## monoclinic CuBa2TeO6 (space group C2/m), r2SCAN-optimized structure
HISS results
calculated bandgap energy: 4.5 eV

## Na2Ga2GeS6 (space group Fdd2)
PBE0 results
calculated bandgap energy: 4.6 eV
experiment: band gap 3.1 eV (orthorhombic)